DFT results

| Formula | Space group | Functional | Remark | Energy relative to the composition-weighted average of Ba3Nb2O8 and Sr3Nb2O8 in their R-3m forms [meV per atom] |
|---|---|---|---|---|
| Ba2SrNb2O8 | R-3m | DFT (LDA) | doubtful: it includes the strain energy of another functional's geometry | 20.84 |